formula & symmetry & system & functional & remark & result \\
\hline
AlBNAs & R3m, no. 160 & -1% strain applied along the [0001] axis & PBEsol on HSE06 bands + spin-orbit coupling & doubtful & hole mobility μ$_h$ at room temperature (averaged over directions) 282.7 cm² V⁻¹ s⁻¹; 300 K mobility of holes in the loading direction 34.77 cm² V⁻¹ s⁻¹; average hole mobility perpendicular to the stress at room temperature 406.7 cm² V⁻¹ s⁻¹ \\
InAlSi & F$\bar{4}$3m, no. 216 & same cell size and shape as LiAlSi & DFT (PBEsol) & - & nearest-neighbor distance averaged over all atoms 2.554 Å; mean distance between the indium site and the 4 closest atoms 2.554 Å \\